transition-state theory on HSE06-D3(BJ)//r²SCAN+rVV10 gives MoOF4 adsorbed on amorphous TiO$_2$ surface bearing 4.1 OH groups per nm² (1.46 nm² of surface per supercell) (remark: not checked against measurements; one patch of a glass that a learned potential made) an Arrhenius activation energy E$_a$,des for desorption of the intact molecule, T = 250 °C of 1.26 eV, a log10 of the molecular desorption rate constant in s⁻¹ at 150 °C of 3.1, a log10 of the molecular desorption rate constant in s⁻¹ at 250 °C of 6.0, a log10 of the molecular desorption rate constant in s⁻¹ at 350 °C of 7.9 and a log10 of the molecular desorption rate constant in s⁻¹ at 450 °C of 9.3.